First-principles data

Compound, Symmetry, Case, Functional, Remark, Result
KDy(SO₄)₂·H₂O, P2₁/c, "(010) facet, terminated by OH over OH and O", DFT (r2SCAN), 4f levels left out, energy of occupied surface states above the valence band maximum 0.60 eV; tensile surface stress τ averaged over in-plane directions 0.4 N/m
post-perovskite Fe2O3, Cmcm, "(001) surface, ending in half a plane of FeO over O", r2SCAN+U, -, energy of occupied surface states above the valence band maximum 0.46 eV; tensile surface stress τ averaged over in-plane directions -2.9 N/m
cryolite-type AlNa₃H₆, -, "(010) facet, terminated by H over H", DFT (r2SCAN), -, energy of occupied surface states above the valence band maximum 0.32 eV; depth of empty surface states below the conduction band minimum 0.29 eV; tensile surface stress τ averaged over in-plane directions -0.1 N/m
Ta₃LaSr₂O₁₁, Immm, "(010) facet, terminated by half a layer of O over half a layer of O and Sr₂LaTa₃O₃", DFT (r2SCAN), -, energy of occupied surface states above the valence band maximum 0.66 eV; depth of empty surface states below the conduction band minimum 0.68 eV; tensile surface stress τ averaged over in-plane directions 0.6 N/m
PbBPO₅, P3₁21, "(101̄0) facet, terminated by O over O and PbP", DFT (r2SCAN), -, energy of occupied surface states above the valence band maximum 0.77 eV; tensile surface stress τ averaged over in-plane directions 0.5 N/m
AuNaS₄O₁₄, P2₁/c, "(101̄) facet, terminated by half a layer of O over O, S, 2 O, half a layer of O, S, half a layer of O, O, O, NaAu, O, S, O, O, 2 O, half a layer of O and S", DFT (r2SCAN), -, energy of occupied surface states above the valence band maximum 0.18 eV; tensile surface stress τ averaged over in-plane directions 0.0 N/m
TiLa₂O₅, Pnma, "(101) facet, terminated by O over Ti", DFT (r2SCAN), -, energy of occupied surface states above the valence band maximum 0.69 eV; depth of empty surface states below the conduction band minimum 0.42 eV; tensile surface stress τ averaged over in-plane directions 1.8 N/m
YPS₄, I4₁/acd, "(213) facet, terminated by S (out of PS) over 2 S (out of Y₂S₂), S, 2 S, 2 Y (out of Y₂S₂), P (out of PS) and P₃S₃", DFT (r2SCAN), -, energy of occupied surface states above the valence band maximum 0.17 eV; tensile surface stress τ averaged over in-plane directions 0.0 N/m
LaBN₂, P1̄, "(11̄0) facet, terminated by N over B₂N", DFT (r2SCAN), -, energy of occupied surface states above the valence band maximum 0.41 eV; depth of empty surface states below the conduction band minimum 0.24 eV; tensile surface stress τ averaged over in-plane directions 0.8 N/m
Föppl-structure Li₂O₂, -, "(101̄2) facet, terminated by O over Li", DFT (r2SCAN), -, energy of occupied surface states above the valence band maximum 0.92 eV; tensile surface stress τ averaged over in-plane directions -0.2 N/m
Ir₂SrO₆, P3̄1m, "(21̄1̄4) facet, terminated by SrO (out of SrIr₂O₂) over 2 O, Ir₂O (out of SrIr₂O₂) and 2 O", DFT (r2SCAN), -, energy of occupied surface states above the valence band maximum 0.11 eV; tensile surface stress τ averaged over in-plane directions 0.0 N/m
inverse spinel Ga₂NiO₄, Imma, "(110) facet, terminated by half a layer of Ga over NiGaO₄", r2SCAN+U, -, energy of occupied surface states above the valence band maximum 0.27 eV; tensile surface stress τ averaged over in-plane directions -0.1 N/m
NaHoGeO4, Pnma, "(110) surface, ending in 2 O over GeO2", DFT (r2SCAN), 4f levels left out, energy of occupied surface states above the valence band maximum 1.66 eV; depth of empty surface states below the conduction band minimum 0.59 eV; tensile surface stress τ averaged over in-plane directions -0.5 N/m
Al₅Lu₃O₁₂ garnet, -, "(110) facet, terminated by half a layer of Al over O", DFT (r2SCAN), -, energy of occupied surface states above the valence band maximum 1.38 eV; depth of empty surface states below the conduction band minimum 0.67 eV; tensile surface stress τ averaged over in-plane directions -0.5 N/m
ZnMnSi2O6, C2/c, "(100) surface, ending in O over O, Si, half a plane of O and ZnMn", r2SCAN+U, -, energy of occupied surface states above the valence band maximum 0.63 eV; tensile surface stress τ averaged over in-plane directions -1.4 N/m
Al₂S₃, R3̄c, "(101̄1) facet, terminated by S over Al, S and Al", DFT (r2SCAN), -, energy of occupied surface states above the valence band maximum 0.56 eV; tensile surface stress τ averaged over in-plane directions 1.3 N/m
NbGaSr₂O₆, I4/m, "(100) facet, terminated by half a layer of O over half a layer of O and Sr₂GaNbO₂", DFT (r2SCAN), -, energy of occupied surface states above the valence band maximum 0.49 eV; tensile surface stress τ averaged over in-plane directions 0.3 N/m
double perovskite NbYSr₂O₆, -, "(010) facet, terminated by O over O and SrO", DFT (r2SCAN), -, energy of occupied surface states above the valence band maximum 0.58 eV; tensile surface stress τ averaged over in-plane directions 0.8 N/m
KLiYF5, P21/c, "(11-1) surface, ending in 2 F over K", DFT (r2SCAN), -, energy of occupied surface states above the valence band maximum 0.13 eV; tensile surface stress τ averaged over in-plane directions 0.5 N/m
Rb₃NpO₄(OH)₂·H₂O, P2₁/c, "(010) facet, terminated by OH over RbH", DFT (r2SCAN), -, energy of occupied surface states above the valence band maximum 0.11 eV; tensile surface stress τ averaged over in-plane directions 0.2 N/m
ZnSc2O4, Fd-3m, "(111) surface, ending in half a plane of Sc over Zn", DFT (r2SCAN), -, energy of occupied surface states above the valence band maximum 0.14 eV; depth of empty surface states below the conduction band minimum 1.10 eV; tensile surface stress τ averaged over in-plane directions -1.8 N/m
baylissite (K₂Mg(CO₃)₂·4H₂O), -, "(102̄) facet, terminated by H over K", r2SCAN+rVV10, -, energy of occupied surface states above the valence band maximum 0.38 eV; tensile surface stress τ averaged over in-plane directions -0.1 N/m
AgLaSrTe₃, Cmcm, "(010) facet, terminated by Sr over 2 Te", r2SCAN+rVV10, -, energy of occupied surface states above the valence band maximum 0.15 eV; tensile surface stress τ averaged over in-plane directions -0.5 N/m
olivine-type SnCa₂S₄, -, "(121) facet, terminated by S over 2 S", r2SCAN+rVV10, -, energy of occupied surface states above the valence band maximum 0.85 eV; depth of empty surface states below the conduction band minimum 0.11 eV; tensile surface stress τ averaged over in-plane directions 0.2 N/m
Be₂Dy₂GeO₇, P4̄2₁m, "(100) facet, terminated by O over Dy", DFT (r2SCAN), 4f levels left out, energy of occupied surface states above the valence band maximum 0.30 eV; depth of empty surface states below the conduction band minimum 0.26 eV; tensile surface stress τ averaged over in-plane directions -1.8 N/m
4H-SiC, -, "(101̄0) facet, terminated by SiC over Si₂C₂", DFT (r2SCAN), -, energy of occupied surface states above the valence band maximum 0.66 eV; depth of empty surface states below the conduction band minimum 1.03 eV; tensile surface stress τ averaged over in-plane directions -0.1 N/m
PtMgBa₃O₆, R3̄c, "(112̄0) facet, terminated by 2 Ba over 2 O", DFT (r2SCAN), -, energy of occupied surface states above the valence band maximum 0.18 eV; tensile surface stress τ averaged over in-plane directions 1.9 N/m
NiLa₄LiO₈, Cmmm, "(010) facet, terminated by 2 O over 2 La", r2SCAN+U, -, energy of occupied surface states above the valence band maximum 0.26 eV; tensile surface stress τ averaged over in-plane directions 2.9 N/m
CuTh₂P₃O₁₂, C2/c, "(100) facet, terminated by half a layer of O over P", DFT (r2SCAN), -, energy of occupied surface states above the valence band maximum 0.47 eV; depth of empty surface states below the conduction band minimum 0.80 eV; tensile surface stress τ averaged over in-plane directions 3.3 N/m
perovskite GaYO₃, Pnma, "(100) facet, terminated by 2 O over Y", DFT (r2SCAN), -, energy of occupied surface states above the valence band maximum 0.56 eV; depth of empty surface states below the conduction band minimum 0.83 eV; tensile surface stress τ averaged over in-plane directions 1.1 N/m
niocalite NbCa₇Si₄O₁₇F, -, "(010) facet, terminated by half a layer of O over O, 2 O (out of 3 O), half a layer of O and Si", DFT (r2SCAN), -, energy of occupied surface states above the valence band maximum 1.36 eV; tensile surface stress τ averaged over in-plane directions -0.6 N/m
Cr₂P₅O₁₆, P2/c, "(010) facet, terminated by 2 P over 4 O", DFT (r2SCAN), -, energy of occupied surface states above the valence band maximum 0.11 eV; tensile surface stress τ averaged over in-plane directions -1.5 N/m